Calculated properties

We ran LDA on the neutral point defect Al(Ga) (site 2 of 3) in Ga2AlSb3 [No. 25] (relative to the pure elements, supercell of 24 atoms) (remark: doubtful: it includes the strain energy of another functional's geometry) and found that its defect formation enthalpy ΔH_f is -0.10 eV.

When the neutral point defect Ge(V) in Ti2VGe2 [No. 127] (relative to the pure elements, supercell of 30 atoms) is calculated with SevenNet-l3i5 (machine-learned potential), the defect formation enthalpy ΔH_f is 1.01 eV.

When the neutral point defect V(Rh) (next to 3 Ge and 8 Zn) in Rh2Zn4GeSi [No. 187] (relative to the pure elements, supercell of 32 atoms) is calculated with PET-OMat-S (machine-learned potential), the defect formation enthalpy ΔH_f is 2.10 eV.

When the neutral point defect V(As) (site 2 of 3) in GaAl6P4As3 [No. 160] (relative to the pure elements, supercell of 42 atoms) is calculated with HSE06 (remark: doubtful: it includes the strain energy of another functional's geometry), the defect formation enthalpy ΔH_f is 4.56 eV.

We ran HSE06 on the neutral point defect Zn(Cu) (4-fold site) in La2Cu3ZnAl4 [No. 115] (relative to the pure elements, supercell of 30 atoms) (remark: doubtful: it includes the strain energy of another functional's geometry) and found that its defect formation enthalpy ΔH_f is -0.30 eV.

When a neutral Cu vacancy in Ag3Cu [P4/nmm] (32-atom cell, Cu-rich) is calculated with SOGGA (remark: doubtful: it includes the strain energy of another functional's geometry), the defect formation enthalpy ΔH_f is 1.05 eV.

We ran MS1 on the neutral point defect V(Ca) (site 2 of 2) in Ca2RuAgO6 [No. 146] (relative to the pure elements, supercell of 40 atoms) (remark: doubtful: it includes the strain energy of another functional's geometry) and found that its defect formation enthalpy ΔH_f is 8.06 eV.

We ran vdW-DF-C09 on a neutral Zn vacancy in K2ZnTe2 [C2/c] (30-atom cell, from the pure elements) (remark: doubtful: it includes the strain energy of another functional's geometry) and found that its defect formation enthalpy ΔH_f is 2.35 eV.

When the neutral point defect H(i) in CsH4AlO2F4 [No. 15] (relative to the pure elements, supercell of 24 atoms) is calculated with r2SCAN+D3(BJ)-ATM, the defect formation enthalpy ΔH_f is 2.48 eV.

We ran PET-OMat-S (machine-learned potential) on the neutral point defect V(Fe) in FeNi2 [No. 164] (27-site supercell, μ_Fe at the Fe-rich limit) and found that its defect formation enthalpy ΔH_f is 1.52 eV.

We ran HSE06 on the neutral point defect La(Ag) in La3Pd2Ag [No. 167] (relative to the pure elements, supercell of 24 atoms) (remark: doubtful: it includes the strain energy of another functional's geometry) and found that its defect formation enthalpy ΔH_f is 1.07 eV.

We ran r²SCAN on the neutral point defect V(In) in Ni8In2Bi [No. 123] (relative to the pure elements, supercell of 44 atoms) and found that its defect formation enthalpy ΔH_f is 2.34 eV.

When the neutral point defect In(Al) (site 3 of 3) in In3Al3PSb5 [No. 156] (relative to the pure elements, supercell of 36 atoms) is calculated with HSE06 (remark: doubtful: it includes the strain energy of another functional's geometry), the defect formation enthalpy ΔH_f is 0.11 eV.

When the neutral point defect V(In) (site 2 of 3) in Sc2RhIn8 [No. 123] (relative to the pure elements, supercell of 33 atoms) is calculated with PBEsol, the defect formation enthalpy ΔH_f is 0.92 eV.

We ran SevenNet-0 (machine-learned potential) on the neutral point defect V(Si) in Sc2SiO5 [No. 141] (relative to the pure elements, supercell of 32 atoms) (remark: doubtful) and found that its defect formation enthalpy ΔH_f is 15.59 eV.

We ran r²SCAN on the neutral point defect V(Ni) in TiNi2Si2 [No. 139] (relative to the pure elements, supercell of 25 atoms) and found that its defect formation enthalpy ΔH_f is 1.23 eV.

When the neutral point defect V(Cd) (next to 4 Se) in MgCd5S2Se4 [No. 146] (relative to the pure elements, supercell of 24 atoms) is calculated with r²SCAN, the defect formation enthalpy ΔH_f is 4.02 eV.

We ran PBEsol on the neutral point defect V(Cr) in Sc2MoCr [No. 99] (relative to the pure elements, supercell of 32 atoms) and found that its defect formation enthalpy ΔH_f is 1.63 eV.

We ran r²SCAN on the neutral point defect V(O) (site 2 of 4) in NaNbO3 (phase Q) (relative to the pure elements, supercell of 40 atoms) (remark: doubtful: a label or description may not fit the structure that was computed) and found that its defect formation enthalpy ΔH_f is 5.85 eV.

We ran WC on the neutral point defect Ta(Ti) (site 2 of 3) in Ti5TaC5 [No. 2] (relative to the pure elements, supercell of 33 atoms) (remark: doubtful: it includes the strain energy of another functional's geometry) and found that its defect formation enthalpy ΔH_f is 0.22 eV.

We ran HSE06 on a neutral Fe vacancy in Ta3Fe [Pm-3n] (32-atom cell, Fe-rich) (remark: doubtful: it includes the strain energy of another functional's geometry) and found that its defect formation enthalpy ΔH_f is 2.30 eV.

When a neutral Hf-on-Al antisite in Ti2Al2Hf2C5 [R-3m] (33-atom cell, from the pure elements) is calculated with SevenNet-0 (machine-learned potential), the defect formation enthalpy ΔH_f is -0.08 eV.

We ran HSE06 on a neutral O interstitial in In6Ga2N5As3 [P3m1] (48-atom cell, from the pure elements) (remark: doubtful: it includes the strain energy of another functional's geometry) and found that its defect formation enthalpy ΔH_f is -2.11 eV.

We ran TM on the neutral point defect V(Ti) in TiIr2Cu [No. 123] (relative to the pure elements, supercell of 32 atoms) (remark: doubtful: it includes the strain energy of another functional's geometry) and found that its defect formation enthalpy ΔH_f is 4.98 eV.